Task: estimate the r2SCAN meta-GGA result for Ba<sub>2</sub>LiO<sub>6</sub>Ru in I4/mmm, #139 (on the lattice of LiSr2RuO6).
Answer: mean distance to the nearest neighbour 2.057 Å and mean distance from the Ba site to its 12 nearest neighbours 2.762 Å

Task: estimate the r2SCAN meta-GGA result for Zr5Se4 in I4/m (+2% uniaxial strain along [110], other dimensions held).
Answer: mean distance to the nearest neighbour 2.780 Å, shortest distance from Se to its first shell of neighbours 2.761 Å and longest distance from Se to its first shell of neighbours 2.892 Å

Task: estimate the r2SCAN meta-GGA result for BaSrGe4 in P2/m (on the lattice of BaSrSi4).
Answer: mean distance to the nearest neighbour 2.710 Å and mean distance from the Ge site to its 3 nearest neighbours 2.510 Å

Task: estimate the r2SCAN meta-GGA result for strontium mononitride in C2/m, #12 (+2.25% shear strain between [100] and [010]).
Answer: mean distance to the nearest neighbour 2.230 Å, shortest distance from N to its first shell of neighbours 1.218 Å and longest distance from N to its first shell of neighbours 2.637 Å

Task: estimate the r²SCAN+rVV10 result for Sn<sub>3</sub>Te<sub>4</sub> in R-3m, #166 (+1.5% biaxial strain in the (0001) plane, other dimensions held).
Answer: mean distance to the nearest neighbour 2.957 Å, shortest distance from Te to its first shell of neighbours 2.929 Å and longest distance from Te to its first shell of neighbours 2.995 Å

Task: estimate the r2SCAN meta-GGA result for Ru2CuAl6 in C2/c (-1.5% uniaxial strain along [010], other dimensions held).
Answer: mean distance to the nearest neighbour 2.496 Å, shortest distance from Ru to its first shell of neighbours 2.491 Å and longest distance from Ru to its first shell of neighbours 2.516 Å

Task: estimate the r2SCAN meta-GGA result for Mg2GeSe4 in Fd-3m (+1.5% biaxial strain in the (001) plane, other dimensions held).
Answer: mean distance to the nearest neighbour 2.510 Å, shortest distance from Mg to its first shell of neighbours 2.703 Å and longest distance from Mg to its first shell of neighbours 2.724 Å

Q: What does r2SCAN meta-GGA give for Ag<sub>3</sub>Ga<sub>2</sub>InSe<sub>6</sub> in C2/m, #12 (+4.5% uniaxial strain along [100], other dimensions held)?
A: The mean distance to the nearest neighbour is 2.672 Å, the shortest distance from Ag to its first shell of neighbours is 2.757 Å and the longest distance from Ag to its first shell of neighbours is 2.955 Å.

Q: What does HSE06 hybrid DFT give for I<sub>5</sub>LiNa<sub>4</sub> in R-3m, #166 (+2% biaxial strain in the (11-20) plane, other dimensions held)?
A: The mean distance to the nearest neighbour is 3.211 Å, the shortest distance from Na to its first shell of neighbours is 3.258 Å and the longest distance from Na to its first shell of neighbours is 3.287 Å.

Q: What does DFT (PBEsol) give for Ru3Co2 in I4/mmm (+2.4% uniaxial strain along [001], other dimensions held)?
A: The mean distance to the nearest neighbour is 2.541 Å, the shortest distance from Co to its first shell of neighbours is 2.468 Å and the longest distance from Co to its first shell of neighbours is 2.615 Å.

Task: estimate the r2SCAN meta-GGA result for W2P3 in C2/m (on the lattice of W2As3).
Answer: mean distance to the nearest neighbour 2.429 Å and mean distance from the P site to its first shell of neighbours 2.566 Å

Task: estimate the r2SCAN meta-GGA result for B19 MoRh in Pmma (+2% biaxial strain in the (100) plane, other dimensions held).
Answer: mean distance to the nearest neighbour 2.717 Å, shortest distance from Mo to its first shell of neighbours 2.717 Å and longest distance from Mo to its first shell of neighbours 2.845 Å